{"formula": "RuAl", "sg": "Pm-3m", "case": "randomly placed F atoms on Ru sites, 2.8 per 100 lattice sites, or 6% of the Ru sites", "xc": "DFT-PBEsol", "remark": "many defects may have changed form on relaxing", "root-mean-square displacement of the atoms from their lattice sites [Å]": 0.16, "largest principal strain against the perfect crystal at equal volume (in any cell, uncertain by up to 2 points) [%]": 0.1}